| compound | system | functional | remark | homogeneous-switching coercive field from the path's steepest slope, forward [MV/cm] | ideal coercive field from the steepest point of the switching energy profile, backward [MV/cm] |
|---|---|---|---|---|---|
| wurtzite Al0.75Sc0.25N with Zn on 4.17% of the cation sites and Zr on 4.17% of the cation sites | stress-free, one quasi-random Al32Sc12Zr2Zn2N48 cell, uniform polarization reversal through the layered hexagonal structure | DFT-LDA | the same calculation in r2SCAN+rVV10 missed its lab check; real films switch at far lower fields | 9.8 | 9.5 |
| polar orthorhombic (Pca21) HfO2 with Pr on 6.25% of the cation sites and compensating vacancies on 1.56% of the O sites | stress-free, one quasi-random Hf30Pr2O63 cell, uniform polarization reversal with oxygen crossing the cation planes, through Pbcm | r²SCAN | the same calculation in r2SCAN+rVV10 missed its lab check; real films switch at far lower fields | 18.7 | 18.4 |
| wurtzite ZnO with Li on 25% of the cation sites and Al on 25% of the cation sites | stress-free, one quasi-random Zn24Li12Al12O48 cell, uniform polarization reversal through the layered hexagonal structure | r²SCAN | the same calculation in r2SCAN+rVV10 missed its lab check; real films switch at far lower fields | 17.1 | 18.3 |
| vacancy-compensated Y-doped Pca2₁ HfO₂, Y on 6.25% of cation sites and vacancies on 1.56% of O sites | (111) film with εxx = εyy = +1% in the film plane, one Hf₃₀Y₂O₆₃ SQS supercell, all polar units switched together via the tetragonal phase | GGA-PBEsol | the same calculation in r2SCAN+rVV10 missed its lab check; the tetragonal structure is distorted; real films switch at far lower fields | 14.1 | 12.2 |
| Ti-substituted Pca2₁ Hf₀.₅Zr₀.₅O₂, 12.5% of cation sites | (111)-oriented film at +2% epitaxial strain, biaxial, one Hf₁₄Zr₁₄Ti₄O₆₄ special quasirandom structure, uniform switching in which polar layers become spacers and vice versa | r2SCAN+rVV10 | this method missed its lab check; real films switch at far lower fields | 8.3 | 8.8 |
| vacancy-compensated Zn-doped Pca2₁ ZrO₂, Zn on 3.12% of cation sites and vacancies on 1.56% of O sites | (111) film with εxx = εyy = -2% in the film plane, one Zr₃₁ZnO₆₃ SQS supercell, all polar units switched together via the tetragonal phase | r2SCAN+rVV10 | this method missed its lab check; real films switch at far lower fields | 7.6 | 5.5 |
| wurtzite-type Zn₀.₆₇Mg₀.₃₃O substituted with lithium on 4.17% of the cation sites and compensating oxygen vacancies on 2.08% of the oxygen sites | no applied stress, one quasirandom Zn₃₀Mg₁₆Li₂O₄₇ supercell, single-domain homogeneous reversal by way of the h-BN-type structure | DFT-LDA | the same calculation in r2SCAN+rVV10 missed its lab check; real films switch at far lower fields | 10.5 | 9.7 |
| Pca2₁ Hf₀.₅Zr₀.₅O₂ | (011) film with εxx = εyy = +3% in the film plane, one Hf₁₆Zr₁₆O₆₄ SQS supercell, all polar units switched together via the tetragonal phase | DFT-LDA | the same calculation in r2SCAN+rVV10 missed its lab check; the tetragonal structure is distorted; real films switch at far lower fields | 14.1 | 13.8 |
| Ce-substituted Pca2₁ Hf₀.₅Zr₀.₅O₂, 12.5% of cation sites | (111) film with εxx = εyy = +2% in the film plane, one Hf₁₄Zr₁₄Ce₄O₆₄ SQS supercell, all polar units switched together via the tetragonal phase | r²SCAN | the same calculation in r2SCAN+rVV10 missed its lab check; real films switch at far lower fields | 7.7 | 7.1 |
| Sn-substituted Pca2₁ ZrO₂, 6.25% of cation sites | (001) thin film, in-plane biaxial strain +2%, one Zr₃₀Sn₂O₆₄ quasirandom supercell, homogeneous ferroelectric switching along the Pbcm path in which O²⁻ penetrates the cation planes | DFT-LDA | the same calculation in r2SCAN+rVV10 missed its lab check; real films switch at far lower fields | 13.3 | 13.3 |
| Pca2₁ ZrO₂ | (101) thin film, -2% biaxial misfit strain, collective polarization reversal with the roles of the polar and spacer layers interchanged | r²SCAN | the same calculation in r2SCAN+rVV10 missed its lab check; real films switch at far lower fields | 7.2 | 7.2 |
| polar orthorhombic (Pca21) HfO2 with Er on 6.25% of the cation sites and compensating vacancies on 1.56% of the O sites | (001) film at +2% biaxial strain, one quasi-random Hf30Er2O63 cell, uniform polarization reversal with oxygen crossing the cation planes, through Pbcm | GGA-PBEsol | the same calculation in r2SCAN+rVV10 missed its lab check; real films switch at far lower fields | 17.9 | 17.3 |
| vacancy-compensated Sc-doped Pca2₁ Hf₀.₅Zr₀.₅O₂, Sc on 12.5% of cation sites and vacancies on 3.12% of O sites | (111) film with εxx = εyy = -2% in the film plane, one Hf₁₄Zr₁₄Sc₄O₆₂ SQS supercell, all polar units switched together via the tetragonal phase | GGA-PBEsol | the same calculation in r2SCAN+rVV10 missed its lab check; the polar phase is strongly distorted; real films switch at far lower fields | 4.4 | 3.3 |
| lithium- and titanium-codoped wurtzite AlN, with 8.33% and 16.7% of cation sites occupied, respectively | no applied stress, one quasirandom Al₃₆Ti₈Li₄N₄₈ supercell, single-domain homogeneous reversal by way of the h-BN-type structure | DFT-LDA | the same calculation in r2SCAN+rVV10 missed its lab check; real films switch at far lower fields | 9.6 | 11.2 |
| Al- and Ta-codoped o-HfO₂ (Pca2₁), Al at 6.25% and Ta at 6.25% of the cation sublattice | (001) thin film, in-plane biaxial strain 0%, one Hf₂₈Al₂Ta₂O₆₄ quasirandom supercell, homogeneous ferroelectric switching along the Pbcm path in which O²⁻ penetrates the cation planes | GGA-PBEsol | the same calculation in r2SCAN+rVV10 missed its lab check; real films switch at far lower fields | 16.7 | 16.0 |
| Al- and V-codoped o-ZrO₂ (Pca2₁), Al at 3.12% and V at 3.12% of the cation sublattice | σ = 0, Zr₃₀AlVO₆₄ SQS (one configuration), homogeneous P reversal through Pbcm, O anions traversing the metal planes | DFT-LDA | the same calculation in r2SCAN+rVV10 missed its lab check; real films switch at far lower fields | 12.9 | 13.3 |
| polar orthorhombic (Pca21) HfO₂ with Al on 6.25% of the cation sites and H on 3.12% of the anion sites | σ = 0, Hf₃₀Al₂O₆₂H₂ SQS (one configuration), homogeneous P reversal through Pbcm, O anions traversing the metal planes | GGA-PBEsol | the same calculation in r2SCAN+rVV10 missed its lab check; real films switch at far lower fields | 18.0 | 15.1 |
| polar o-phase ZrO₂ (Pca21, No. 29) with Se at an anion-site fraction of 1.56% | mechanically free Zr₃₂O₆₃Se cell, single-domain switching by way of Pbcm, oxygen traversing the cation layers | r2SCAN+rVV10 | this method missed its lab check; real films switch at far lower fields | 11.9 | 11.9 |
| polar orthorhombic (Pca21) ZrO2 with uncompensated vacancies on 3.12% of the O sites | (111) film at -2% biaxial strain, Zr32O62 cell, uniform polarization reversal through the tetragonal structure | DFT-LDA | the same calculation in r2SCAN+rVV10 missed its lab check; real films switch at far lower fields | 10.1 | 10.6 |
| wurtzite GaN with Ca on 16.7% of the cation sites and Si on 16.7% of the cation sites | (0001) film at +2% biaxial strain, one quasi-random Ga32Ca8Si8N48 cell, uniform polarization reversal through the layered hexagonal structure | r²SCAN | the same calculation in r2SCAN+rVV10 missed its lab check; real films switch at far lower fields | 36.8 | 38.7 |
| vacancy-compensated Sr-doped Pca2₁ Hf₀.₅Zr₀.₅O₂, Sr on 3.12% of cation sites and vacancies on 1.56% of O sites | (111)-oriented film at -1% epitaxial strain, biaxial, one Zr₁₆Hf₁₅SrO₆₃ special quasirandom structure, uniform switching in which polar layers become spacers and vice versa | r²SCAN | the same calculation in r2SCAN+rVV10 missed its lab check; real films switch at far lower fields | 10.3 | 8.3 |
| Sn-substituted Pca2₁ HfO₂, 6.25% of cation sites | (111) thin film, in-plane biaxial strain 0%, one Hf₃₀Sn₂O₆₄ quasirandom supercell, homogeneous ferroelectric switching along the Pbcm path in which O²⁻ penetrates the cation planes | DFT-LDA | the same calculation in r2SCAN+rVV10 missed its lab check; real films switch at far lower fields | 18.0 | 18.6 |
| vacancy-compensated Sc-doped Pca2₁ ZrO₂, Sc on 12.5% of cation sites and vacancies on 3.12% of O sites | (001) film with εxx = εyy = -2% in the film plane, one Zr₂₈Sc₄O₆₂ SQS supercell, all polar units switched together via the tetragonal phase | GGA-PBEsol | the same calculation in r2SCAN+rVV10 missed its lab check; the polar phase is strongly distorted; real films switch at far lower fields | 8.1 | 6.9 |
| Mg- and Ta-codoped o-HfO₂ (Pca2₁), Mg at 6.25% and Ta at 12.5% of the cation sublattice | fully relaxed at zero stress, one Hf₂₆Ta₄Mg₂O₆₄ special quasirandom structure, uniform switching path that exchanges the polar and spacer layers | r2SCAN+rVV10 | this method missed its lab check; real films switch at far lower fields | 11.2 | 13.6 |